First-principles data

Within harmonic transition-state theory on r2SCAN+rVV10//rev-vdW-DF2, the reaction Rh(cod)(Cp)* → Rh(cyclo[CH2CH2CHCHCH2CHCHCH])(Cp)* + H* on Rh(211) precovered with 7.9 NH per nm² (1.78 nm² cell, cod: 1,5-cyclooctadiene) (remark: the same calculation in rev-vdW-DF2 missed its lab check on clean surfaces' barriers; the slab's lower magnetic state isn't used; may be too fast, as any rise to the separated fragments isn't counted) is found to have a decadic logarithm of the forward rate coefficient in s⁻¹ at 200 °C of 1.2, a decadic logarithm of the forward rate coefficient in s⁻¹ at 300 °C of 3.2 and a decadic logarithm of the forward rate coefficient in s⁻¹ at 400 °C of 4.6.
the reaction Ru(cymene)(tmm)* → Ru(cyclo[C(CH(CH3)2)CHCHC(CH2)CHCH])(tmm)* + H* on Ru(0001) precovered with 5.0 O per nm² (1.59 nm² cell, cymene: p-cymene, tmm: trimethylenemethane) was studied in harmonic transition-state theory on RPBE//rev-vdW-DF2 (remark: may be too fast, as any rise to the separated fragments isn't counted; the reactant is unbound in this method, so this means little), where its decadic logarithm of the forward rate coefficient in s⁻¹ at 200 °C equals 8.3, its decadic logarithm of the forward rate coefficient in s⁻¹ at 300 °C equals 9.2 and its decadic logarithm of the forward rate coefficient in s⁻¹ at 400 °C equals 9.8.
Within harmonic transition-state theory on optB88-vdW//rev-vdW-DF2, the loss of one H atom from adsorbed CH3CH(CH3)OH to the Ir(111) surface, leaving CH3C(CH3)OH* and H*, at a CH2CHCH2 precoverage of 2.9 per nm² (periodic surface cell of 1.03 square nanometres) (remark: the same calculation in rev-vdW-DF2 missed its lab check on clean surfaces' barriers; the layer rearranges into a higher form than its reference, and a lower one may exist; may be too fast, as any rise to the separated fragments isn't counted) is found to have a decadic logarithm of the forward rate coefficient in s⁻¹ at 200 °C of 2.1, a decadic logarithm of the forward rate coefficient in s⁻¹ at 300 °C of 4.0, a decadic logarithm of the forward rate coefficient in s⁻¹ at 400 °C of 5.3 and a log10 of the unblocked reaction probability per gas-surface encounter at 300 °C (no blocking by the layer) of -8.1.
Within harmonic transition-state theory on r2SCAN+rVV10//rev-vdW-DF2, the bond-breaking step MoO2I2* → MoO2I* + I* on silicon-precovered molybdenum (321), 5.4 Si nm⁻² (periodic surface cell of 1.11 square nanometres) (remark: the same calculation in rev-vdW-DF2 missed its lab check on clean surfaces' barriers; it may split as it lands; may be too fast, as any rise to the separated fragments isn't counted) is found to have a decadic logarithm of the forward rate coefficient in s⁻¹ at 200 °C of 9.1, a decadic logarithm of the forward rate coefficient in s⁻¹ at 300 °C of 9.7 and a decadic logarithm of the forward rate coefficient in s⁻¹ at 400 °C of 10.1.